Calculations on an ordered monolayer of the amine C18H39N (R-NH2 → RNH2*, R = octadecyl) on bare CoSi2(111), ending in a Si-Co-Si trilayer (4.1 molecules per nm², 2 per cell) with r2SCAN+rVV10 on rev-vdW-DF2 geometries (remark: not checked against measurements) yield a work function of the bare surface of 5.34 eV.
With PBEsol, we obtain for Y-substituted wurtzite Al0.67Sc0.33N (16.7% cation-site substitution) ((0001) film at -2% biaxial strain, one quasi-random Al24Sc16Y8N48 cell, uniform polarization reversal through the layered hexagonal structure) (remark: not checked against measurements) an activation barrier for ferroelectric switching of 224.3 meV per formula unit and an E_reversed − E_initial (dopants fixed in place) of -0.7 meV per formula unit.
With detailed balance with unit sticking on rev-vdW-DF2, we obtain for SiCl2F2 on a NiSi(010) surface terminated by both Ni and Si atoms (indexed with b < a < c) (remark: this method missed its lab check on binding energies) a log10 of the rate constant for desorption in s⁻¹ at 200 °C of 13.2, a log10 of the rate constant for desorption in s⁻¹ at 300 °C of 13.6 and a log10 of the rate constant for desorption in s⁻¹ at 400 °C of 13.9.
Calculations on a lone Zn ad-atom on Ir(111) with transition-state theory on r2SCAN+rVV10 (remark: this method missed its lab check on barriers) yield a surface-diffusion hop rate per path, lowest-barrier direction, 25 °C of 8.3e+09 s⁻¹, a surface-diffusion hop rate per path, lowest-barrier direction, 100 °C of 2.5e+10 s⁻¹ and a surface-diffusion hop rate per path, lowest-barrier direction, 250 °C of 9.1e+10 s⁻¹.
Calculations on interfacial Co in the Ir(111)/N-TaN(0001) coincidence interface (N-terminated TaN, WC structure type) (one solute atom per 1.02 nm², matched at 16:13 surface cells, rotated by 13.9°, TaN strained by 2.7% and 2.7%) with PBEsol (remark: the same calculation in r2SCAN missed its lab check; an idealized interface, with no sites tried inside the TaN; the fracture surfaces are metastable) yield an effect of solute on work of separation, per solute atom, Rice-Wang (positive = cohesion-enhancing, negative = embrittling), TaN-side fracture surface carrying the solute of 0.66 eV.
With RPBE//rev-vdW-DF2, we obtain for tmeda adsorbed on Al-terminated NiAl(100) (tmeda: tetramethylethylenediamine) (remark: the same calculation in rev-vdW-DF2 missed its lab check) an adsorption energy, with more negative values meaning stronger binding of -0.17 eV and an E_f [CH4(g)/NH3(g)/H2(g) reference] of 6.99 eV.
With r2SCAN+rVV10, we obtain for the band of the symmetric W-F stretch of F bonded to two W (mixed with the W-F stretch of F bonded to Mo and W; one mode per cell) at the reacting site after the step MoF6 → MoF5* + F* on bare W(110) (1.1 nm² cell) (remark: not checked against measurements; the product may have lower forms) an out-of-plane IR intensity per cell of 0.2 km/mol.
Calculations on a Si atom (bonded to 4 O at 1.60 to 1.63 Å; bonded to the added O; 1.7 Å into the amorphous SiO2 from the SiO2/HfO2 interface nearest the channel's upper face) at interstitial O (charge -2; 3.1 Å into the amorphous SiO2 from the SiO2/HfO2 interface nearest the channel's upper face) in a stack of HfO2-on-SiO2 dielectric stack on the (001) surface of silicon with HSE06 ΔSCF (remark: atoms' shifts narrowly missed their lab check; one small model of the interface; includes a wider rearrangement of the stack; atoms move off their sites; the frozen core made Si's shifts 12% too large in test molecules) yield a change in the same atom's Si 2p binding energy on introducing the defect of -0.63 eV.
With r2SCAN with HSE06 band edges, we obtain for Re replacing In (Re_{In}) in Al1 In1 P2 in P-4m2 a q_min (lowest stable charge state) of -1 e.
Calculations on an extra Be atom in hydrogenated amorphous silicon nitride (SiN:H) with 20% H (charge 0, mean over cells) with r²SCAN (remark: the glass is a bond-switching model) yield a Bader net charge qB of Be at the top of the migration barrier of 1.72 e, a total magnetization at the diffusion saddle point of 0.0 μ_B, a Be nearest-neighbor distance at the top of the migration barrier of 1.56 angstrom and a distortion energy of the amorphous matrix at the saddle point for migration of 5.80 eV.
With r2SCAN ΔSCF, we obtain for Ti replacing Hf paired with Ga replacing Hf (Ti_{Hf}–Ga_{Hf}) in Hf1 O4 Zr1 in Pc (polar orthorhombic phase, Hf and Zr in alternate (001) planes, charge -1, atom: O with 1 Ti at 1.80 Å, 1 Zr at 2.19 Å and 1 Ga at 2.35 Å, 1.8 Å from the defect) (remark: such values missed their lab check) an oxygen 1s core-electron binding energy minus its value at the same site in the defect-free lattice of -0.30 eV, an O 1s binding energy minus its site-averaged value in the defect-free lattice of -0.52 eV, an O 1s initial-state CLS vs. the equivalent site in defect-free bulk of 0.12 eV and a core-hole screening component of the oxygen 1s XPS chemical shift vs. the same crystallographic site in the defect-free crystal of -0.42 eV.
Calculations on the complex between the products HfCl4 and HF of the gas-phase HfCl3F + HCl protolysis (singlet) with ωB97M-V//ωB97X-D3(BJ) (remark: not checked against measurements) yield a relative enthalpy ΔH at 298 K (isolated reactants taken as zero) of -3.3 kJ/mol.
With HSE06 (relaxed in HSE06), we obtain for substitutional hydrogen on an oxygen site, H_O, in amorphous indium gallium tin oxide (In:Ga:Sn = 1:1:1) (mean over sites, Fermi level at the conduction band minimum, against ½O2 and ½H2) (remark: a learned potential made the glass; not checked against measurements) an E^f (q = +1) of 3.35 eV.
With HSE06, we obtain for Ta replacing Hf paired with N replacing O (Ta_{Hf}–N_{O}) in monoclinic HfO2 (on the O site with 3 Hf neighbours at a mean 2.08 Å, net spin 0 μB at charge +2 and 1 μB at charge +1) (remark: one charge is never the lowest (negative U)) a trap level Et − Ev (+1/+2) of 1.50 eV and a trap depth Ec − Et (+1/+2) of 4.22 eV.
With r2SCAN with HSE06 band edges + a polaron self-interaction correction, we obtain for Ag on Al's site in Ga7AlAs8 in F-43m (an ordered alloy) (remark: spin-orbit coupling matters here, and is left out; less sure for a partly filled d or f shell; may be too deep) a trap level Et − Ev (-2/-1) of 0.93 eV and a trap depth Ec − Et (-2/-1) of 0.56 eV.
Calculations on a C atom (in C2H4O; bonded to H, O and C, and to O of the surface) of reacted MeCHO (turned into C2H5O2 (with OH from the slab, on Ti)) on hydroxylated anatase TiO2(001), with 4.7 terminal OH per nm² (coverage 0.78 per nm²) with r2SCAN ΔSCF on r2SCAN+rVV10 geometries (remark: the real surface's full reconstruction is left out; other products may be lower) yield a C 1s binding energy (referenced to the vacuum level of the adsorbate-free surface, calibrated to one measured line) of 293.14 eV.
Calculations on a H interstitial defect paired with a missing Sr atom (H_{i}–V_{Sr}) in tetragonal SrTiO3 in I4/mcm (charge -1, Cs symmetry, local vibrational mode: the highest of 2, mainly a stretch of O-H) with r²SCAN (remark: the perfect host has unstable modes in r2SCAN) yield a ν_anh(0→1) of the uncoupled mode of 3565 cm-1, a ν_anh(0→2) of 6975 cm-1, an anharmonic fundamental frequency with H replaced by D of 2624 cm-1, a ν(H)/ν(D) (anharmonic) of 1.359 and a percentage change in wavenumber from harmonic to anharmonic of -4.1 %.
Calculations on Os replacing Ga (Os_{Ga}) in Ga1 In1 O4 Zn1 in P2/m (Ga and Zn ordered in rows, charge 0, spin 3/2, about Cs symmetry, nucleus: Zn with 4 O at 1.96 to 2.01 Å, 3.54 Å from the atom with the most spin, mean of 2 alike) with r2SCAN on HSE06 geometries (remark: the isotropic part lacks core polarization) yield a ⁶⁷Zn Fermi contact parameter a of 4.99 MHz and a ⁶⁷Zn dipolar hyperfine coupling T (A∥ = a_iso + 2T) of 0.31 MHz.
Calculations on a Ga atom (neighbours O at 1.82, 1.86 and 1.92 Å; H at 1.57 Å; nearest metal Ga at 3.06 Å; 1.57 Å from the defect) at an O vacancy holding one H (charge -1; as H on metal; the missing O was bonded to 1 In and 2 Ga; nearest metals Ga at 1.8 Å, In at 2.1 Å, Ga at 2.4 Å, In at 3.0 Å and Ga at 3.6 Å) in amorphous In-Ga-O with In:Ga = 1:2 with r²SCAN (remark: not checked against measurements; a learned potential made the glass; it may ionize in a larger cell; metals trap two of the electrons, and in HSE06 such forms are almost never as stable as charge +1; without the cell's charged background, about 0.2 eV higher per unit of positive charge; with the core hole its sign may differ) yield an initial-state Ga 1s core-level binding energy shift relative to the Ga average in the defect-free film of 0.05 eV and an initial-state chemical shift of the Ga 1s XPS binding energy from the same atom's defect-free value of 0.16 eV.
Calculations on NiCl adsorbed on Cl-precovered (8.7 nm⁻²) Si-terminated NiSi2(111) (1.15 nm² cell) with rev-vdW-DF2 (remark: the surface itself rearranges; the layer rearranges into a higher form than its reference, and a lower one may exist) yield a q_Bader(ads) of -0.88 e, a change in surface work function after adsorption of -0.06 eV and a top harmonic vibrational frequency of the adsorbed species of 287 cm-1.
Calculations on Ti_W in a-W64B20N16 (mean over sites) with PBEsol on r2SCAN geometries (remark: not checked against measurements; a learned potential made the glass; some hops end in hardly any well; sites were chosen for an easy hop of the host's atom) yield a vacancy exchange barrier with a neighboring W vacancy of 0.39 eV and an excess activation energy of vacancy-mediated hopping over W's own (hop barrier difference less vacancy binding) of -0.68 eV.
With r2SCAN+rVV10, we obtain for monoclinic Hf0.5Zr0.5O2, space group P21/c, anion-doped with nitrogen (3.12% of anion sites) and containing 1.56% compensating oxygen vacancies (clamped to the polar phase's (111) plane at 0% biaxial strain, in its own lowest orientation, one quasi-random Hf16Zr16O61N2 cell) (remark: the monoclinic phase is strongly distorted) a N effective coordination number of 3.7 and an average first-shell bond length of N of 2.137 angstrom.
Calculations on a gain peak (mostly the O-H stretch of OH bonded to Hf; the lower in wavenumber of 2 such) in the infrared difference spectrum (after less before, reacting groups only, field normal to the surface, 20 cm-1 line width) of the step O-Hf(NEtMe)(OH)2* + H2O → O-Hf(OH)3* + HNEtMe (earlier: Hf(NEtMe)4 binds at O-H and loses NEtMe as HNEtMe, then H2O replaces the grafted group's NEtMe with OH, releasing HNEtMe (twice)) on low-cristobalite SiO2(101) (single-silanol coverage: 4.9 nm⁻²) (1.6 nm² cell) with r2SCAN+rVV10 (remark: such values missed their lab check in r2SCAN+rVV10; the product may have lower forms) yield a harm. freq. of 3804 cm-1.
With ωB97M-V/SMD//B3LYP-D4 with no outer waters, we obtain for [Ce(C2H4NO2)3(H2O)3] in water (tricapped trigonal prismatic, doublet, ligand bound by 3 amine N and 3 carboxyl O; ligand, in any protonation state: glycinate) a smallest Wiberg index between cerium and a coordinated carboxyl oxygen of 0.35, a largest Wiberg bond index between Ce and a carboxyl O of the ligand of 0.41, a WBO_min(Ce–N_amine, ligand) of 0.31, a maximal Wiberg bond index from Ce to a ligand amine N atom of 0.32, a lowest Ce–H2O bond order (Wiberg) of 0.23 and a highest WBI among the Ce–H2O bonds of 0.26.
With HISS, we obtain for regular network Al-O bond near the interface of a-SiO2 with an a-Al2O3 overlayer (0.6 Å into the amorphous Al2O3 from interface 1, total charge 0, reaction: among the atoms of Al-O + HF, a step that breaks Al-O, Al-O, Al-F and O-H and forms Al-F, Al-F, O-H and O-H) (remark: one path at one site in one model; a more direct path may be much lower; not checked against measurements) a TS energy referenced to the separated reactants, neutral site and gas-phase HF of 1.52 eV.
With RPBE on r2SCAN geometries, we obtain for Al replacing Rh (Al_{Rh}) in Rh1 Si1 in Pnma (rich limits set by the pure elements or spontaneous vacancies, ignoring other compounds) (remark: not checked against measurements) a dissolution energy of Al from bulk Al (Rh-rich) of 1.60 eV and a dissolution energy of Al from bulk Al (Si-rich) of 0.02 eV.
Calculations on an O atom (bonded to 1 In and 3 Ga; 3.20 Å from the defect) at interstitial H (charge -1; as a hydroxyl; nearest metals Ga at 2.4 Å, Ga at 2.7 Å, In at 2.8 Å, In at 3.0 Å and Ga at 3.1 Å) in amorphous In-Ga-Zn oxide (In:Ga:Zn = 1:4:1) with HSE06 on r2SCAN geometries (remark: such values missed their lab check; a learned potential made the glass; metals trap two of the electrons, and in HSE06 such forms are almost never as stable as charge +1) yield an electric quadrupole coupling constant C_Q of the O-17 nucleus of 2.73 MHz.
With binary-encounter-Bethe (BEB) theory on G0W0 levels//ωB97X-D3(BJ), we obtain for gaseous Ru(PF3)4 (name: tetrakis(trifluorophosphine)ruthenium) (remark: not checked against measurements) an electron-impact ionization rate constant (Maxwellian EEDF, Te = 2 eV) of 5.5e-16 m³/s, an electron-impact ionization rate constant (Maxwellian EEDF, Te = 3 eV) of 4e-15 m³/s, an electron-impact ionization rate constant (Maxwellian EEDF, Te = 5 eV) of 2.6e-14 m³/s and an electron-impact ionization rate constant (Maxwellian EEDF, Te = 10 eV) of 1.5e-13 m³/s.
With r²SCAN, we obtain for a Zn atom (bonded to 4 O; 3.89 Å from the defect) at interstitial H (charge -1; as H on metal; nearest metals Zn at 1.7 Å, Zn at 1.7 Å, Zn at 1.7 Å, Zn at 3.3 Å and Zn at 3.4 Å) in amorphous In-Zn-O with In:Zn = 1:5 (remark: not checked against measurements; a learned potential made the glass; usually not the lowest form at this charge; without the cell's charged background, about 0.2 eV higher per unit of positive charge; with the core hole its sign may differ) an initial-state Zn 1s core-level binding energy shift relative to the Zn average in the defect-free film of 0.30 eV and an initial-state chemical shift of the Zn 1s XPS binding energy from the same atom's defect-free value of -0.06 eV.
With r²SCAN, we obtain for an N dangling bond plus added H (two Si back-bonds) near the Si3N4/Al0.25Ga0.75N polar-face interfaces (5.4 Å into the amorphous Si3N4 from interface 1, the metal face, (0001), of Al0.25Ga0.75N against Si3N4) (remark: one site in one model; one charge is only metastable; a lower structure may be missing; a form with H as a separate proton is probably lower; the same calculation in HSE06 missed its lab check) a thermodynamic charge transition level ε(+1/0) referenced to the Al0.25Ga0.75N valence band maximum of 0.44 eV.
With HSE06 on r2SCAN geometries, we obtain for a Zn atom (bonded to 3 O; 3.91 Å from the defect) at an O vacancy holding one H (charge -1; as H on metal; the missing O was bonded to 4 Zn; nearest metals Zn at 1.6 Å, Zn at 1.8 Å, Zn at 1.8 Å, Zn at 2.5 Å and Zn at 3.4 Å) in amorphous Ga-Zn-O with Ga:Zn = 1:5 (remark: such values missed their lab check; a learned potential made the glass; metals trap two of the electrons, and in HSE06 such forms are almost never as stable as charge +1) a ⁶⁷Zn quadrupole coupling constant (C_Q) of 50.3 MHz.
Calculations on a free-standing (100) film of 6 cation layers cut from polar orthorhombic (Pca21) ZrO2 (polar axis c, with 1 × (O replaced by 2 Cl) on each face per 26 Å² cell) with one-shot HSE06 on r2SCAN+rVV10 orbitals and geometries (remark: not checked against measurements; the bare film is only metastable) yield a total-energy change per oxygen atom of the bare film replaced by 2 Cl, with uptake of HCl and release of H2O (exothermic if negative) of -0.699 eV and a shift in bulk-based ionization potential from the bare-slab value (averaged over both surfaces) of 0.75 eV.